Simulation summary

| compound | space group | case | method | remark | result |
|---|---|---|---|---|---|
| Al8SbAs7 | F-43m | Nb on Al's site, an ordered alloy, on the 16e site with 4 As neighbours at a mean 2.48 Å | r2SCAN with HSE06 band edges | such peaks were too low in GaN | free-to-bound emission peak (radiative electron capture, initial q = +1) 1.04 eV |
| rhombohedral perovskite AlLaO3 | - | iron interstitial (Fe_i) | r2SCAN with HSE06 band edges | a lower state may be missing; such peaks were too low in GaN | emission peak energy for radiative hole capture in charge state +1 2.00 eV |
| MgSe8Zn7 | F-43m | antimony atom occupying a zinc lattice site (Sb_Zn), atomically ordered alloy, substitution at the 4b Wyckoff site, 4 neighbouring Se atoms, average site–Se distance 2.47 Å | r2SCAN with HSE06 band edges | such peaks were too low in GaN | emission peak energy for radiative hole capture in charge state 0 1.35 eV |